VYS4 (space group No. 88) was studied in r2SCAN, where its electron effective mass m* equals 1.42 m₀.
Within PBEsol, Ga2S2Te (space group No. 109) (-3% biaxial strain parallel to (110), zero out-of-plane strain) is found to have an electron effective mass m* of 0.33 m₀.